Calculated properties

PdNiGe2 (space group Pmn21), neutral Ni_i, 32-site supercell | DFT-PBEsol | largest shift of a host atom 0.262 Å
Zr4CN3 (space group C2/m), neutral N_i, 32-site supercell | DFT-r2SCAN | largest shift of a host atom 0.580 Å
Ni, neutral O_i, 27-site supercell | DFT-PBE | largest shift of a host atom 0.132 Å
Ru2B3 (space group P63/mmc), neutral H_i, 40-site supercell | DFT-PBE | largest shift of a host atom 0.044 Å
B1 AgBr, neutral Br_i, 32-site supercell | DFT-PBE | largest shift of a host atom 0.770 Å
ordered Ge0.5Si2.5N4 (space group Pm), neutral Li_i, 28-site supercell | DFT-r2SCAN | largest shift of a host atom 0.256 Å
chalcopyrite MgSiN2 (space group I-42d), neutral N vacancy, 32-atom cell | DFT-PBEsol | largest shift of a host atom 0.134 Å
scheelite CaWO4, neutral H_i, 24-site supercell | DFT-PBE | largest shift of a host atom 0.497 Å